Simulation summary

Crystal & Symmetry & System & Theory & Longest Sn–neighbour distance in the first coordination sphere [Å] & Relative volume change [%] \\
\hline
Si4Ge3Sn & Amm2 & at 1 GPa & DFT-HSE06 & 2.530 & -1.220 \\
Au$_2$CuSn$_4$ & C2/m & at a pressure of 0.5 GPa & DFT-r2SCAN & 3.372 & -0.667 \\